When a free-standing (100) slab, 0.4 nm thick, of Al in #225 (d = 2 ML, current parallel to [011], T = 300 K) is calculated with RPBE on rescaled r2SCAN geometries (remark: not checked against measurements), the ballistic conductance divided by width (G_b/W) is 8.44 G₀/nm, the G_ballistic/A is 1.61 ×10¹⁵ S/m², the (G_bal/A)/(G_bal/A)_bulk is 1.12 and the conductivity normalised by its bulk value at the same constant τ is 0.976. We ran PBEsol on rescaled r2SCAN geometries on a free-standing (001) slab, 1.07 nm thick, of TiSi2 in #70 (a < b < c setting, 5 atomic layers thick, ordered F adlayer on the top surface at 5.1 atoms/nm², T = 300 K, transport along [1-10]) (remark: not checked against measurements) and found that its ballistic conductance divided by width (G_b/W) is 4.41 G₀/nm, its G_ballistic/A is 0.322 ×10¹⁵ S/m², its (G_bal/A)/(G_bal/A)_bulk is 0.516 and its conductivity normalised by its bulk value at the same constant τ is 0.336. When a free-standing 0.69 nm thick (111) film of TiAl in P4/mmm (indices of the four-atom cell, 3 atomic layers, 300 K, current along [1-10]) is calculated with PBEsol on rescaled r2SCAN geometries (remark: not checked against measurements; functionals differ widely on its moments; another spin state competes), the ballistic-limit G/W (chemical potential shift Δμ = -0.2 eV) is 6.95 G₀/nm, the ballistic-limit G/W (chemical potential shift Δμ = -0.1 eV) is 7.17 G₀/nm, the ballistic-limit G/W (chemical potential shift Δμ = +0.1 eV) is 6.49 G₀/nm and the ballistic-limit G/W (chemical potential shift Δμ = +0.2 eV) is 5.44 G₀/nm. When a free-standing (110) slab, 2.95 nm thick, of AlRh in #221 (d = 14 ML, current parallel to [1-10], T = 300 K) is calculated with PBEsol + non-self-consistent spin-orbit coupling on rescaled r2SCAN geometries (remark: not checked against measurements), the ballistic conductance divided by width (G_b/W) is 13.7 G₀/nm, the G_ballistic/A is 0.362 ×10¹⁵ S/m², the (G_bal/A)/(G_bal/A)_bulk is 0.858 and the conductivity normalised by its bulk value at the same constant τ is 0.731. When a free-standing 4.04 nm thick (100) film of Ir in Fm-3m (21 atomic layers, 300 K, current along [001]) is calculated with RPBE on rescaled r2SCAN geometries (remark: not checked against measurements; a lower magnetic state may have been missed), the ballistic-limit G/W (chemical potential shift Δμ = -0.2 eV) is 87.7 G₀/nm, the ballistic-limit G/W (chemical potential shift Δμ = -0.1 eV) is 88.2 G₀/nm, the ballistic-limit G/W (chemical potential shift Δμ = +0.1 eV) is 93.1 G₀/nm and the ballistic-limit G/W (chemical potential shift Δμ = +0.2 eV) is 94.5 G₀/nm. When a free-standing 1.07 nm thick (0001) film of Ru in P63/mmc (5 atomic layers, 300 K, current along [11-20]) is calculated with PBEsol + non-self-consistent spin-orbit coupling on rescaled r2SCAN geometries (remark: not checked against measurements), the ballistic-limit G/W (chemical potential shift Δμ = -0.2 eV) is 22.1 G₀/nm, the ballistic-limit G/W (chemical potential shift Δμ = -0.1 eV) is 23.4 G₀/nm, the ballistic-limit G/W (chemical potential shift Δμ = +0.1 eV) is 25.3 G₀/nm and the ballistic-limit G/W (chemical potential shift Δμ = +0.2 eV) is 25.2 G₀/nm. When a free-standing (100) slab, 1.16 nm thick, of Ta in #229 (d = 7 ML, current parallel to [011], T = 300 K) is calculated with PBEsol on rescaled r2SCAN geometries (remark: not checked against measurements), the ballistic conductance divided by width (G_b/W) is 16.0 G₀/nm, the G_ballistic/A is 1.08 ×10¹⁵ S/m², the (G_bal/A)/(G_bal/A)_bulk is 0.601 and the conductivity normalised by its bulk value at the same constant τ is 0.467. We ran PBEsol + non-self-consistent spin-orbit coupling on rescaled r2SCAN geometries on a free-standing (0001) slab, 0.72 nm thick, of TaN in #187 (5 atomic layers thick, Ta-terminated top and bottom, current in the [1-100] direction at 300 K) (remark: not checked against measurements; functionals differ widely on its moments) and found that its ballistic-limit G/W (chemical potential shift Δμ = -0.2 eV) is 9.34 G₀/nm, its ballistic-limit G/W (chemical potential shift Δμ = -0.1 eV) is 8.74 G₀/nm, its ballistic-limit G/W (chemical potential shift Δμ = +0.1 eV) is 6.79 G₀/nm and its ballistic-limit G/W (chemical potential shift Δμ = +0.2 eV) is 5.42 G₀/nm. When a free-standing 0.72 nm thick (100) film of Cu in Fm-3m (4 atomic layers, with 7.8 H atoms/nm² adsorbed in an ordered layer on the top face, 300 K, current along [011]) is calculated with DFT (r2SCAN) (remark: not checked against measurements), the ballistic conductance divided by width (G_b/W) is 6.04 G₀/nm, the G_ballistic/A is 0.655 ×10¹⁵ S/m², the (G_bal/A)/(G_bal/A)_bulk is 0.557, the conductivity normalised by its bulk value at the same constant τ is 0.364 and the ballistic conductance ratio G/G_clean (same crystallographic direction) is 0.533. When a free-standing (111) slab, 1.12 nm thick, of AlRu in #221 (13 atomic layers thick, Al-terminated top and bottom, top side covered with 6.5 ordered Cl adatoms per nm², current in the [10-1] direction at 300 K) is calculated with PBEsol on rescaled r2SCAN geometries (remark: not checked against measurements), the ballistic conductance divided by width (G_b/W) is 11.2 G₀/nm, the G_ballistic/A is 0.777 ×10¹⁵ S/m², the (G_bal/A)/(G_bal/A)_bulk is 0.567, the conductivity normalised by its bulk value at the same constant τ is 0.285 and the ballistic conductance ratio G/G_clean (same crystallographic direction) is 1.03. When a free-standing (111) slab, 4.98 nm thick, of Ag in #225 (d = 21 ML, current parallel to [1-21], T = 300 K) is calculated with PBEsol + non-self-consistent spin-orbit coupling on rescaled r2SCAN geometries (remark: not checked against measurements), the ballistic conductance divided by width (G_b/W) is 53.8 G₀/nm, the G_ballistic/A is 0.849 ×10¹⁵ S/m², the (G_bal/A)/(G_bal/A)_bulk is 0.959 and the conductivity normalised by its bulk value at the same constant τ is 0.936. We ran DFT (r2SCAN) on a free-standing (100) slab, 1.83 nm thick, of ZrN in #225 (d = 8 ML, current parallel to [011], T = 300 K) (remark: not checked against measurements) and found that its ballistic conductance divided by width (G_b/W) is 23.8 G₀/nm, its G_ballistic/A is 1.01 ×10¹⁵ S/m², its (G_bal/A)/(G_bal/A)_bulk is 0.893 and its conductivity normalised by its bulk value at the same constant τ is 0.818. We ran RPBE on rescaled r2SCAN geometries on a free-standing (0001) slab, 1.75 nm thick, of MoP in #187 (11 atomic layers thick, P-terminated top and bottom, current in the [1-100] direction at 300 K) (remark: not checked against measurements) and found that its ballistic-limit G/W (chemical potential shift Δμ = -0.2 eV) is 8.94 G₀/nm, its ballistic-limit G/W (chemical potential shift Δμ = -0.1 eV) is 9.53 G₀/nm, its ballistic-limit G/W (chemical potential shift Δμ = +0.1 eV) is 14.0 G₀/nm and its ballistic-limit G/W (chemical potential shift Δμ = +0.2 eV) is 12.6 G₀/nm. When a free-standing (100) slab, 1.12 nm thick, of PtSi in #62 (16-atomic-layer slab, both surfaces Si-terminated, unrelaxed spacing of 0.96 Å to the subsurface Pt layer, T = 300 K, transport along [001]) is calculated with PBEsol + non-self-consistent spin-orbit coupling on rescaled r2SCAN geometries (remark: not checked against measurements), the ballistic-limit G/W (chemical potential shift Δμ = -0.2 eV) is 3.34 G₀/nm, the ballistic-limit G/W (chemical potential shift Δμ = -0.1 eV) is 3.41 G₀/nm, the ballistic-limit G/W (chemical potential shift Δμ = +0.1 eV) is 4.06 G₀/nm and the ballistic-limit G/W (chemical potential shift Δμ = +0.2 eV) is 5.06 G₀/nm. When a free-standing (111) slab, 2.36 nm thick, of ScAl3 in #221 (d = 10 ML, current parallel to [10-1], T = 300 K) is calculated with RPBE on rescaled r2SCAN geometries (remark: not checked against measurements), the ballistic conductance divided by width (G_b/W) is 12.2 G₀/nm, the G_ballistic/A is 0.397 ×10¹⁵ S/m², the (G_bal/A)/(G_bal/A)_bulk is 0.707 and the conductivity normalised by its bulk value at the same constant τ is 0.446. We ran RPBE on rescaled r2SCAN geometries on a free-standing (111) slab, 3.07 nm thick, of CoSi2 in #225 (30-atomic-layer slab, both surfaces Si-terminated, unrelaxed spacing of 0.77 Å to the subsurface Co layer, ordered O adlayer (8.2 atoms/nm²) on the top surface, T = 300 K, transport along [1-21]) (remark: not checked against measurements) and found that its ballistic conductance divided by width (G_b/W) is 27.6 G₀/nm, its G_ballistic/A is 0.687 ×10¹⁵ S/m², its (G_bal/A)/(G_bal/A)_bulk is 0.862, its conductivity normalised by its bulk value at the same constant τ is 0.671 and its ballistic conductance ratio G/G_clean (same crystallographic direction) is 0.930.